Formula & Space group & System & Method & Remark & CTL (-1/-3) referenced to the valence band edge, +2% in-plane biaxial strain on (001) [eV] \\
\hline
beta-Si3N4 & P63/m & C on N's site next to C on Si's site, in its lowest form at each charge & hybrid DFT (HSE06) & it may have changed its form; not checked against measurements & 4.631 \\